Fe_5 cluster on the clean TiC(100) surface, energetically best mounded or standing shape
functional: r2SCAN+rVV10
shortest Fe-Fe internuclear distance in the cluster: 2.34 angstrom
closest contact with a surface C atom: 1.87 angstrom
Bader net charge on the supported cluster (positive = electron-deficient): 0.77 e
sum of the Hirshfeld spin moments of the cluster atoms: 13.9 Bohr magnetons
E_adh (vs. isolated cluster at its as-adsorbed geometry, positive if bound): 8.62 eV

a 5-atom Fe cluster on Ti(0001), lowest heaped or upright form
functional: PBEsol
remark: includes a change of the slab's own moment; the program warned about an electronic state; the slab's magnetism may be an artefact; its magnetic state differs between methods
shortest Fe-Fe internuclear distance in the cluster: 2.22 angstrom
closest contact with a surface Ti atom: 2.20 angstrom
sum of the Hirshfeld spin moments of the cluster atoms: 7.3 Bohr magnetons
E_adh (vs. isolated cluster at its as-adsorbed geometry, positive if bound): 13.78 eV